## (110) Cl3HRb4 surface (#123), film 16.2 angstroms in thickness
PET-MAD-S 1.6 (machine-learned potential) results
surface energy γ: 0.13 J/m²

## (10-10) NiAs-type STi surface, film 5.6 angstroms in thickness
PET-OMAD-S (machine-learned potential) results
surface energy γ: 1.06 J/m²